Compound; Symmetry; System; Theory; Theoretical E_gap [eV]; experiment
Al4PSb3; Pmm2; -; HSE06@PBE; 1.21; -
beta-SbO2; C2/c; (110) surface, 7.9 Å film; PBEsol; 0.00; bulk SbO2 (phase not stated): optical gap 2.95 eV (UV spectroscopy)